Simulation summary

According to HSE06 hybrid DFT, Ag3TaSe4 in I-42m has a calculated least direct gap of 2.01 eV and a calculated band gap with spin-orbit coupling of 1.57 eV.